Simulation summary

Compound	Space group	System	Theory	Deformation potential constant E1 for electrons [eV]
AsAuTe	C2/c	temperature: 600, bands: hse06, carriers: electrons, doping: 19	strained cells' levels (r²SCAN, without spin-orbit coupling)	2.1
AgCu2Sc3Se6	P31m	temperature: 900, bands: hse06, carriers: electrons, doping: 19	strained cells' levels (r²SCAN, without spin-orbit coupling)	1.3